compound  space group  functional  reflectivity (450 nm) [%]  reflectivity (550 nm) [%]  reflectivity (633 nm) [%]  reflectivity (650 nm) [%]
LaPd2SnSb  P4/nmm  DFT (r2SCAN)  40  46  49  48
SrPd  P63/mmc  DFT (r2SCAN)  38  40  38  38
LaAg5Al2  Immm  DFT (r2SCAN)  57  65  72  73
SrPd2P2  P4/mmm  DFT (r2SCAN)  34  42  42  44